DFT results

a-InGaZnO$_4$, Ga atom (bonded to 4 O; 3.60 Å from the defect) at interstitial H (charge +1; as a hydroxyl; nearest metals Zn at 2.4 Å, Ga at 2.5 Å, In at 2.8 Å, In at 2.9 Å and Zn at 2.9 Å) by LAK on r2SCAN geometries (remark: such values missed their lab check; a learned potential made the glass; includes a lasting rearrangement of the glass) -> quadrupole coupling C_Q of ⁷¹Ga 27.2 MHz